First-principles data

formula & space group & system & theory & remark & result \\
\hline
MnO (manganese(II) oxide) & P$\bar{6}$2m, No. 189 & - & r²SCAN+rVV10 & doubtful & near-E$_F$ spin polarization 71.61 % \\
MnPt2Ni9 & - & (0001) film, about 12 Å thick ({111} on the underlying cubic axes), with Pd for the outermost Ni & HSE06 & - & near-E$_F$ spin polarization -5.34 %; maximum local spin moment 4.187 μ_B \\
Ni$_3$Rh (111) & Pm$\bar{3}$m, No. 221 & 8.2-Å-thick slab & rVV10 & - & near-E$_F$ spin polarization -60.45 %; maximum local spin moment 0.851 μ_B; MCA energy (positive for easy-axis anisotropy) -0.045 meV per atom; E$_{MCA}$/A of the film (> 0 for easy axis) -0.497 mJ/m²; orbital magnetic moment of the most magnetic element 0.064 μ_B \\
In$_5$Ti$_2$ & - & thin film exposing the (100) face, ≈10 Å thick, In → Cd substitution at the outermost In sites & HSE06 & - & near-E$_F$ spin polarization -22.76 %; maximum local spin moment 1.584 μ_B \\
NiCu3Al2 & P3m1 & Zn substituting for Al (site 1 of 4), 25% Zn & vdW-DF & - & near-E$_F$ spin polarization -5.32 %; maximum local spin moment 0.147 μ_B \\
Ni$_5$Sn & R32, No. 155 & - & PBEsol & - & near-E$_F$ spin polarization -6.03 %; maximum local spin moment 0.096 μ_B \\
Co$_2$CuNi$_3$ (0001) & P$\bar{3}$m1, No. 164 & 6.1-Å-thick slab & SOGGA & doubtful & near-E$_F$ spin polarization -71.17 % \\
CoMoRh$_2$ (100) & I4/mmm, No. 139 & 3.8-Å-thick slab & LDA & doubtful & near-E$_F$ spin polarization -17.25 % \\